| compound | symmetry | case | method | remark | result |
|---|---|---|---|---|---|
| tetragonal potassium barium strontium antimonide K5BaSrSb3 | No. 119 | - | PET-MAD-S 1.6 (machine-learned potential) | - | volume 43.2 Å3/atom |
| Ti2HfCN2 | I4/mmm | (110) surface, 6.6 Å film | DFT (PBE) | - | WF 3.02 eV |
| cubic perovskite BaSnO3 | - | - | SevenNet-l3i5 (machine-learned potential) | - | heat of formation -2.18 eV/atom |
| ilmenite KSbO3 | - | - | PBE+D3(BJ) | doubtful: it includes the strain energy of another functional's geometry | heat of formation -1.45 eV/atom |
| Zr6FeTeS | P-6 | - | DFT (PBEsol) | - | volume 19.1 Å3/atom |
| monoclinic Cd2Zn4S3Te3 | No. 8 | neutral Va(Te) (site 1 of 3), relative to the pure elements, supercell of 36 atoms | DFT (PBEsol) | doubtful: it includes the strain energy of another functional's geometry | defect formation energy 2.72 eV |
| trigonal Y3ScIn4Al4N12 | No. 156 | neutral Y(In) (site 1 of 2), relative to the pure elements, supercell of 24 atoms | PET-OMat-S (machine-learned potential) | - | defect formation energy -4.04 eV |
| cubic magnesium cobalt oxide Mg2CoO4 | No. 227 | Ni(Co), 1 out of 4 | DFT (PBE) | - | total magnetization of the cell 1.011 Bohr magnetons; highest spin magnetic moment among all atomic sites 3.031 Bohr magnetons |
| Si2C | Imm2 | (100) surface, 9.7 Å film | Tersoff (force field) | - | surface energy per unit area 1.62 J/m² |
| (11-20)-oriented rhombohedral indium aluminum oxide InAlO3 surface | No. 160 | thickness t = 11.4 Å | r2SCAN meta-GGA | - | surface energy per unit area 1.45 J/m² |
| NaAlGe | P4/nmm | (100) surface, 10.4 Å film | DFT (PBEsol) | - | N(E) within ~0.2 eV of EF 0.182 states/eV per atom |
| (010)-oriented monoclinic Ti-Mo compound TiMo2 surface | No. 11 | thickness t = 4.4 Å | PET-OMat-S (machine-learned potential) | - | surface energy per unit area 2.34 J/m² |
| (11-20)-oriented rhombohedral GaAlPSb surface | No. 160 | thickness t = 4.1 Å | DFT (PBEsol) | - | mean nearest-neighbour (NN) spacing 2.401 Å; slab thickness d between the centres of the outermost atoms 3.141 Å; closest atom–atom distance 2.287 Å |
| tetragonal strontium titanium oxide SrTiO3 | No. 123 | F(O) (site 2 of 2), biaxial ε∥ = +1.5% on (001), doping level 1/18 | DFT (PBEsol) | - | lattice parameter along the a axis 3.954 Å; length of lattice vector c 3.886 Å; ⟨d⟩ from the doped site to its 2 NNs 2.083 Å; volumetric strain based on volume per atom 0.796 % |
| (110)-oriented tetragonal ordered Zr0.5Ti0.5N surface | No. 123 | thickness t = 8.9 Å | rVV10 | - | WF 2.59 eV |
| thenardite (Na2SO4) | - | (001) facet, thickness t = 9.3 Å | WC | - | E_vac − E_CBM 1.78 eV |
| monoclinic Zn2SnSiN4 | No. 7 | - | HSE06+D3(BJ) | - | computed VBM–CBM gap 2.73 eV |
| tetragonal Bi2O2Se | No. 139 | Ge(Bi), 1 out of 10 | DFT (PBE) | doubtful: the moment doesn't fit the electron count, so bands are partly filled on this k-mesh | computed widest band gap in the vicinity of the Fermi level 0.312 eV; computed E_gap (HOMO-LUMO) 0.000 eV |
| (11-20)-oriented rhombohedral MgCd3SSe3 surface | No. 160 | thickness t = 10.6 Å | SevenNet-l3i5 (machine-learned potential) | - | surface energy per unit area 0.34 J/m² |
| (010)-oriented wurtzite-derived ZnSiN2 surface | - | thickness t = 9.4 Å | HSE06@PBE | - | E_vac − E_VBM 7.11 eV |
| W2Se3S | Cm | sheet, 2 layers | PET-OMAD-S+D3(BJ) (machine-learned potential) | - | energy of cleavage 0.94 J/m² |
| (100)-oriented tetragonal ordered AlP0.5As0.5 surface | No. 115 | thickness t = 13.9 Å | DFT-LDA | - | E_vac − E_CBM 4.66 eV |
| (010)-oriented monoclinic ordered PtGe0.5Si0.5 surface | No. 11 | thickness t = 5.5 Å | DFT (PBE) | - | surface energy per unit area 1.23 J/m² |
| (100)-oriented tetragonal strontium cobalt rhenium oxide Sr2CoReO6 surface | No. 87 | thickness t = 11.2 Å | DFT (PBE) | not the ground state | mean nearest-neighbour (NN) spacing 2.001 Å; slab thickness d between the centres of the outermost atoms 11.21 Å; closest atom–atom distance 1.763 Å |